Calculated properties

With ωB97X-D3(BJ), we obtain for gaseous MnCp(CO)(PF3)⁺ (quartet, cation of: carbonyl(cyclopentadienyl)(trifluorophosphine)manganese) (remark: a ground state's spin is unsure) a Hirshfeld Nα − Nβ for the carbonyl ligand of 0.04 and a Hirshfeld Nα − Nβ on the trifluorophosphine ligand of 0.04.